First-principles data

LAK on r²SCAN geometries run on non-crystalline InGaZnO4 formed by cooling at 270 kelvin per picosecond, O atom (neighbours Ga at 1.78 Å (which has 4 O), Zn at 1.89 Å (4 O), Zn at 1.96 Å (6 O); 3.32 Å from the defect) at an O vacancy (charge +2; the missing O was bonded to 1 Ga and 2 Zn; nearest metals Ga at 2.0 Å, Ga at 3.0 Å, Zn at 3.0 Å, Zn at 3.0 Å and Ga at 3.1 Å) (remark: such values missed their lab check; a learned potential made the glass; includes a lasting rearrangement of the glass) finished: ¹⁷O C_Q = 5.25 MHz, asymmetry parameter η of the electric field gradient tensor = 0.25
HSE06 on r²SCAN geometries run on amorphous In-Ga-Zn-O (In:Ga:Zn = 4:2:3), O atom (bonded to 2 In, 1 Ga and 1 Zn at 1.89 to 2.26 Å), defect-free, quenched sample 4 (remark: such values missed their lab check; a learned potential made the glass) finished: ¹⁷O C_Q = 2.81 MHz
LAK on r²SCAN geometries run on amorphous In-Ga-Zn-O (In:Ga:Zn = 1:1:4), O atom (neighbours Zn at 1.88 Å (which has 3 O), Zn at 2.11 Å (4 O), In at 2.15 Å (6 O), In at 2.21 Å (6 O); 2.75 Å from the defect) at an O vacancy holding one H (charge +1; as H on metal; the missing O was bonded to 1 Ga and 2 Zn; nearest metals Zn at 1.9 Å, Ga at 1.9 Å, Zn at 2.3 Å, Zn at 3.5 Å and In at 3.6 Å) (remark: such values missed their lab check; a learned potential made the glass) finished: ¹⁷O C_Q = -1.62 MHz, asymmetry parameter η of the electric field gradient tensor = 0.88
r2SCAN run on amorphous In-Ga-Zn-O (In:Ga:Zn = 2:2:1), O atom (bonded to 1 In, 1 Ga and 1 Zn; 1.85 Å from the defect) at interstitial H (charge +1; as a hydroxyl; nearest metals Zn at 2.5 Å, Zn at 2.7 Å, Ga at 2.8 Å, In at 2.8 Å and In at 2.9 Å) (remark: such values missed their lab check; a learned potential made the glass) finished: ¹⁷O C_Q = 3.59 MHz, asymmetry parameter η of the electric field gradient tensor = 0.32
LAK on r²SCAN geometries run on amorphous In-Zn oxide (In:Zn = 2:1), O atom (bonded to 1 In and 3 Zn at 1.97 to 2.06 Å), defect-free, quenched sample 1 (remark: such values missed their lab check; a learned potential made the glass; the sign means little, as η is near 1) finished: ¹⁷O C_Q = 0.83 MHz
HSE06 on r²SCAN geometries run on amorphous Ga-Zn oxide (Ga:Zn = 1:2), O atom (bonded to 2 Ga and 1 Zn; 3.39 Å from the defect) at an O vacancy (charge 0; the missing O was bonded to 4 Zn; nearest metals Zn at 1.5 Å, Zn at 1.5 Å, Zn at 1.8 Å, Ga at 2.9 Å and Zn at 3.0 Å) (remark: such values missed their lab check; a learned potential made the glass) finished: ¹⁷O C_Q = 5.51 MHz
r2SCAN run on amorphous In-Ga-Zn-O (In:Ga:Zn = 2:3:1), O atom (bonded to 1 In and 2 Ga at 1.88 to 2.13 Å), defect-free, quenched sample 1 (remark: such values missed their lab check; a learned potential made the glass) finished: ¹⁷O C_Q = 5.73 MHz, asymmetry parameter η of the electric field gradient tensor = 0.45
HSE06 on r²SCAN geometries run on amorphous ternary oxide containing indium and gallium in a mole ratio of 1 to 1, O atom (bonded to 3 Ga; 3.03 Å from the defect) at an O vacancy holding one H (charge +1; as H on metal; the missing O was bonded to 1 In and 2 Ga; nearest metals Ga at 1.8 Å, Ga at 2.2 Å, In at 2.5 Å, Ga at 2.8 Å and In at 3.6 Å) (remark: such values missed their lab check; a learned potential made the glass) finished: ¹⁷O C_Q = 4.14 MHz
r²SCAN with semicore states run on amorphous In-Ga-Zn oxide (In:Ga:Zn = 2:1:1), O atom (bonded to 1 In, 1 Ga and 1 Zn at 1.83 to 2.14 Å), defect-free, quenched sample 5 (remark: such values missed their lab check; a learned potential made the glass) finished: ¹⁷O C_Q = 6.48 MHz
HSE06 on r²SCAN geometries run on amorphous In-Ga-Zn-O (In:Ga:Zn = 3:1:2), O atom (bonded to 3 In and 1 Zn; to 4 In without the defect; 3.77 Å from the defect) at an O vacancy holding one H (charge +1; as H on metal; the missing O was bonded to 2 In and 2 Zn; nearest metals Zn at 1.8 Å, In at 2.1 Å, In at 2.5 Å, Zn at 2.6 Å and In at 3.1 Å) (remark: such values missed their lab check; a learned potential made the glass) finished: ¹⁷O C_Q = 4.50 MHz
LAK on r²SCAN geometries run on amorphous In-Ga-Zn-O (In:Ga:Zn = 1:1:2), O atom (bonded to 4 Zn; 3.48 Å from the defect) at an O vacancy (charge +2; the missing O was bonded to 1 Ga and 2 Zn; nearest metals Zn at 1.9 Å, Zn at 2.1 Å, Ga at 2.6 Å, Ga at 3.1 Å and Zn at 3.2 Å) (remark: such values missed their lab check; a learned potential made the glass) finished: ¹⁷O C_Q = -1.70 MHz
r2SCAN run on glassy Ga2O3, O atom (bonded to 3 Ga; 2.79 Å from the defect) at an O vacancy (charge +2; the missing O was bonded to 3 Ga; nearest metals Ga at 2.6 Å, Ga at 2.8 Å, Ga at 2.8 Å, Ga at 3.0 Å and Ga at 3.2 Å) (remark: such values missed their lab check; a learned potential made the glass) finished: ¹⁷O C_Q = 5.46 MHz, asymmetry parameter η of the electric field gradient tensor = 0.10
LAK on r²SCAN geometries run on amorphous In-Ga-Zn-O (In:Ga:Zn = 4:1:1), O atom (bonded to 2 In and 1 Ga; 3.99 Å from the defect) at interstitial H (charge +1; as a hydroxyl; nearest metals In at 2.4 Å, In at 2.6 Å, In at 2.7 Å, Zn at 2.7 Å and In at 3.1 Å) (remark: such values missed their lab check; a learned potential made the glass) finished: ¹⁷O C_Q = 4.05 MHz
LAK on r²SCAN geometries run on amorphous In-Ga-Zn oxide (In:Ga:Zn = 1:3:6), O atom (bonded to 3 Ga and 1 Zn; to 2 Ga and 1 Zn without the defect; 2.95 Å from the defect) at an O vacancy (charge 0; the missing O was bonded to 1 Ga and 3 Zn; nearest metals Zn at 1.5 Å, Zn at 1.6 Å, Zn at 1.9 Å, Ga at 2.6 Å and Zn at 3.1 Å) (remark: such values missed their lab check; a learned potential made the glass; includes a lasting rearrangement of the glass) finished: ¹⁷O C_Q = -3.62 MHz
LAK on r²SCAN geometries run on amorphous In-Ga-Zn-O (In:Ga:Zn = 5:1:3), O atom (bonded to 1 Ga and 2 Zn; 3.23 Å from the defect) at an O vacancy (charge +2; the missing O was bonded to 2 In and 2 Zn; nearest metals Zn at 2.3 Å, In at 2.6 Å, Zn at 2.8 Å, In at 2.8 Å and Ga at 3.1 Å) (remark: such values missed their lab check; a learned potential made the glass; includes a lasting rearrangement of the glass) finished: ¹⁷O C_Q = 4.28 MHz
r2SCAN run on amorphous ternary oxide containing indium and zinc in a mole ratio of 5 to 1, O atom (bonded to 4 In; 2.89 Å from the defect) at an O vacancy holding two H (charge 0; as two H on metals; the missing O was bonded to 4 In and 1 Zn; nearest metals Zn at 1.7 Å, In at 2.4 Å, In at 2.6 Å, In at 2.7 Å and In at 2.7 Å) (remark: such values missed their lab check; a learned potential made the glass) finished: ¹⁷O C_Q = 1.72 MHz, asymmetry parameter η of the electric field gradient tensor = 0.50
r2SCAN run on amorphous In-Ga-Zn-O (In:Ga:Zn = 2:1:3), O atom (bonded to 1 In, 1 Ga and 1 Zn at 1.83 to 2.05 Å), defect-free, quenched sample 2 (remark: such values missed their lab check; a learned potential made the glass; the sign means little, as η is near 1) finished: ¹⁷O C_Q = 4.39 MHz, asymmetry parameter η of the electric field gradient tensor = 0.94
LAK on r²SCAN geometries run on glassy In2O3, O atom (bonded to 4 In; 3.28 Å from the defect) at interstitial H (charge -1; as a hydroxyl; nearest metals In at 2.6 Å, In at 2.7 Å, In at 2.7 Å, In at 2.8 Å and In at 2.9 Å) (remark: such values missed their lab check; a learned potential made the glass; it may ionize in a larger cell; metals trap two of the electrons, and in HSE06 such forms are almost never as stable as charge +1) finished: ¹⁷O C_Q = 1.51 MHz
r2SCAN run on amorphous Ga-Zn oxide (Ga:Zn = 5:1), O atom (bonded to 3 Ga; 2.81 Å from the defect) at an O vacancy holding one H (charge +1; as H on metal; the missing O was bonded to 3 Ga; nearest metals Ga at 1.8 Å, Ga at 2.0 Å, Ga at 2.0 Å, Zn at 3.2 Å and Ga at 3.4 Å) (remark: such values missed their lab check; a learned potential made the glass; includes a lasting rearrangement of the glass) finished: ¹⁷O C_Q = 5.22 MHz, asymmetry parameter η of the electric field gradient tensor = 0.20
LAK on r²SCAN geometries run on amorphous In-Ga-Zn oxide (In:Ga:Zn = 10:1:1), O atom (bonded to 3 In; 1.61 Å from the defect) at interstitial H (charge -1; as a hydroxyl; nearest metals In at 2.6 Å, In at 2.6 Å, In at 2.8 Å, In at 2.9 Å and In at 3.0 Å) (remark: such values missed their lab check; a learned potential made the glass; it may ionize in a larger cell; metals trap two of the electrons, and in HSE06 such forms are almost never as stable as charge +1; includes a lasting rearrangement of the glass) finished: ¹⁷O C_Q = 2.44 MHz
HSE06 on r²SCAN geometries run on amorphous In-Ga-Zn-O (In:Ga:Zn = 2:1:2), O atom (bonded to 2 In and 2 Zn; to 2 In, 1 Ga and 1 Zn without the defect; 2.80 Å from the defect) at an O vacancy holding one H (charge -1; as H on metal; the missing O was bonded to 2 Ga and 1 Zn; nearest metals Zn at 1.7 Å, Ga at 1.8 Å, Ga at 2.6 Å, Zn at 2.9 Å and In at 3.2 Å) (remark: such values missed their lab check; a learned potential made the glass; it may ionize in a larger cell; metals trap two of the electrons, and in HSE06 such forms are almost never as stable as charge +1; includes a lasting rearrangement of the glass) finished: ¹⁷O C_Q = 1.85 MHz
LAK on r²SCAN geometries run on amorphous In-Ga-Zn oxide (In:Ga:Zn = 3:1:1), O atom (bonded to 2 In, 1 Ga and 1 Zn at 1.94 to 2.21 Å), defect-free, quenched sample 2 (remark: such values missed their lab check; a learned potential made the glass) finished: ¹⁷O C_Q = 1.54 MHz
r2SCAN run on amorphous ternary oxide containing indium and gallium in a mole ratio of 2 to 1, O atom (bonded to 3 Ga; 3.69 Å from the defect) at interstitial H (charge +1; as a hydroxyl; nearest metals Ga at 2.5 Å, Ga at 2.6 Å, In at 2.7 Å, In at 2.8 Å and In at 2.9 Å) (remark: such values missed their lab check; a learned potential made the glass) finished: ¹⁷O C_Q = 5.33 MHz, asymmetry parameter η of the electric field gradient tensor = 0.80
r2SCAN run on amorphous In-Zn oxide (In:Zn = 1:3), O atom (bonded to 1 In and 3 Zn; 3.36 Å from the defect) at interstitial H (charge +1; as a hydroxyl; nearest metals Zn at 2.5 Å, In at 2.6 Å, Zn at 2.6 Å, Zn at 2.6 Å and Zn at 2.6 Å) (remark: such values missed their lab check; a learned potential made the glass) finished: ¹⁷O C_Q = -3.37 MHz, asymmetry parameter η of the electric field gradient tensor = 0.44